Crystal & Symmetry & System & Method & Result \\
\hline
Cr$_4$GeS$_8$ & #216 & (111) facet, terminated by Ge over 4 S and, on the other side, terminated by Cr over 4 S & DFT (r2SCAN) & surface energy averaged over both terminations 0.54 J/m²; half the trace of the mean surface stress tensor (tensile positive) 0.0 N/m \\
barium indium niobate (Ba$_2$InNbO$_6$) & #225 & (100) facet, terminated by InNbO$_4$ over O and, on the other side, terminated by O over 2 Ba & DFT (r2SCAN) & surface energy averaged over both terminations 1.15 J/m²; occupied surface-state energy referenced to the valence band top 0.61 eV; empty surface state depth below E$_C$ 0.64 eV; half the trace of the mean surface stress tensor (tensile positive) 2.1 N/m \\
CoC$_8$O$_4$F$_4$·4H$_2$O & #2 & (1-10) facet, terminated by a half layer of O over H & r2SCAN+U+rVV10 & surface energy averaged over both terminations 0.31 J/m²; half the trace of the mean surface stress tensor (tensile positive) 0.4 N/m \\
Ga$_2$CuY$_2$ & #12 & (001) facet, terminated by Y over Cu and, on the other side, terminated by YGa over YGa & DFT (r2SCAN) & surface energy averaged over both terminations 1.21 J/m²; half the trace of the mean surface stress tensor (tensile positive) 1.0 N/m \\